Computed values

CuAl in C2/m, F interstitial paired with a vacancy on the Cu sublattice, V_Cu on Wyckoff 4i with nearest neighbor Al at 2.49 Å, β = 125°
functional: r2SCAN
defect relaxation volume (240-site supercell): 3.8 Å3
separation between the defect atom and its nearest Al neighbour: 1.88 angstrom
separation between the F defect and the vacancy center: 1.57 angstrom
Bader charge of the F defect atom: -1.07 e

alpha-Al$_{2}$O$_{3}$, F dopant on an O site paired with a Zr dopant on an Al site, most favourable atomic arrangement for each defect charge
functional: r2SCAN
remark: the spin is unsure; not checked against measurements
Ω$_{rel}$ at q = 0: 16.9 Å3
biaxial strain coefficient of the formation energy, (001) plane, tensile strain positive, charge state q = 0: -304 meV/%
dE_f/dε for uniaxial stress ∥ [100] (ε > 0 in tension, q = 0, min. over orientations): -195 meV/%
dE_f/dε for uniaxial stress ∥ [100] (ε > 0 in tension, q = 0, max. over orientations): -63 meV/%